First-principles data

hafnium tantalum zirconium sulfide (Hf2TaZrS8) (space group No. 156)
functional: optB88-vdW
density of states within about 0.4 eV of the Fermi energy: 0.252 states/eV per atom